GGA-PBEsol gives yttrium-site cadmium in monoclinic NbO4Y (substituted fraction x = 1/4) a substitution energy E_sub of 9.0 eV.
PBEsol+D3 gives an ordered ZnS0.8Te0.2(100) slab (I-4) (8.7-Å-thick slab) an ionisation energy of 5.3 eV.
HSE gives the (010) surface of Sr3Al2Ge2 (Immm) (9.6 Å film) (remark: doubtful: it includes the strain energy of another functional's geometry) a surface energy γ of 0.8 J m⁻².
r²SCAN predicts that Cd2MgS4Se2Zn3 (P1) has a volume of 23 Å^3/atom.
GGA-PBEsol gives Cu2Nb (P63/mmc) an enthalpy of formation of 0.1 eV atom⁻¹.
HSEsol gives a Ge4S2SeTe(11-20) slab (R3m) (9.8-Å-thick slab) an EA of 4.0 eV.
GGA-PBEsol gives a (0001)-oriented slab of Rh (about 13 Å thick, with palladium in place of the outermost rhodium) a theoretical bandgap of 0.0 eV.
GGA-PBEsol gives a LaOSn(100) slab (P4/nmm) (10.1-Å-thick slab) a work function of 2.8 eV.